Formula  System  Method  Remark  Surface energy (mean of both faces, relative to the crystal and free HF and H2O at 0 K) [J/m²]  Energy relative to the bulk monoclinic (P21/c) phase and free HF and H2O at 0 K [meV per cation]  Energy change from the bare film (per O replaced by 2 F, taking up HF and giving off H2O, negative if favorable) [eV]  Magnitude of the difference between its faces' vacuum levels [eV]  Change in ionisation energy from the bare film (from the bulk band edge, mean of both faces) [eV]
isolated slab with 6 metal-atom layers built from bulk P21/c ZrO2 in the (010) orientation  1 O removed per 27 Å² of each surface, with 2 F added in place of each  HSE06 on r2SCAN+rVV10 geometries  not checked against measurements  0.1  40.4  -1.926  0.00  0.19